| compound | symmetry | case | functional | remark | result | measured |
|---|---|---|---|---|---|---|
| stishovite (SiO2) | P42/mnm | (100) surface, 10.5 Å film | PBE | - | electron affinity (EA) 3.88 eV | SiO2 (amorphous): electron affinity 0.9 eV (298 K) |
| Hf2TiS6 | C2/m | sheet, 2 layers | PBE+D3(BJ) | - | mean distance to the closest neighbouring atom 2.473 Å; thickness between the outermost atoms 8.706 Å; mean layer spacing 5.721 Å | - |
| NaCl-type SnSe(110) slab | - | 18.9 Å film | PBE | doubtful | work function Φ 4.16 eV | SnSe (Pnma): work function 3.9 eV |
| CrVO4-type FeVO4 | - | vanadium-site Mo, 1 in 6 | vdW-DF-cx | not the ground state; doubtful: it includes the strain energy of another functional's geometry | ΔE_sub 1.01 eV | - |
| Ba2SbTaO6 | P4/mmm | - | PBEsol | - | unit-cell parameter a 4.187 Å; lattice parameter c 8.500 Å; calculated density 7.505 g cm⁻³; mean distance to the closest neighbouring atom 2.221 Å; average distance from Sb to its 6 nearest neighbors 2.166 Å | - |
| Y3In2N5(11-20) slab | R-3m, rhombohedral | 5.2 Å film | PBE | - | mean distance to the closest neighbouring atom 2.194 Å; height difference between the highest and lowest nuclei in the film 3.363 Å; smallest interatomic separation 2.117 Å | - |
| Al5InP3As3 | P1, triclinic | - | PBEsol | - | hole effective mass (harmonic mean over directions) 0.255 m_e | - |
| Mg4ZnO5(001) slab | Immm, orthorhombic | 22.6 Å film | PBE | - | mean distance to the closest neighbouring atom 2.094 Å; height difference between the highest and lowest nuclei in the film 21.02 Å; smallest interatomic separation 1.999 Å | - |
| FeCu3 | P4/mmm, tetragonal | - | PBE | - | average volume per atom 11.9 Å^3/atom | - |
| Hf3ZrN4 | Pm-3m, cubic | - | PET-OMat-S (machine-learned potential) | - | average volume per atom 11.8 Å^3/atom | - |
| WMoSi4(100) slab | C2/m, monoclinic | 15.6 Å film | AM05 | doubtful: it includes the strain energy of another functional's geometry | surface energy σ 2.87 J m⁻² | - |
| Sb4Se5S | - | 2D form | PBE | - | mean distance to the closest neighbouring atom 2.834 Å; thickness between the outermost atoms 6.885 Å; unit-cell parameter a 4.038 Å; length of lattice vector b 6.996 Å; average distance from Se to its 3 nearest neighbors 2.844 Å; average distance from S to its 3 nearest neighbors 2.931 Å | - |